First-principles data

* B-doped SiGe (28% Ge, [B] = 10^20 cm⁻³) grown at 800 °C: r2SCAN (remark: an upper limit) compensating charge density (log10 of the value in cm⁻³) 12
* tetragonal Mo3P [No. 121]: DFT (PBE) formation energy -0.36 eV per atom